[DFT-PBEsol] FeAl (Imma), (001) surface, 4.1 Å film: net spin moment = 1.0 Bohr magnetons per atom
[DFT-r2SCAN] Ba2CuSi2O7 (P-421m): net spin moment = 0.1 Bohr magnetons per atom
[DFT-PBEsol] intermetallic EuPd3, (111)-oriented film, approx. thickness 7 Å, Sc instead of the outermost Eu: net spin moment = 0.5 Bohr magnetons per atom
[DFT-PBEsol] CuFeAg2As2O8 (P-4): net spin moment = 0.4 Bohr magnetons per atom